r²SCAN+D3(BJ) gives Rb2NbVO2I8 (P-1, #2) an average distance between Nb and its 2 nearest neighbours of 1.921 angstrom.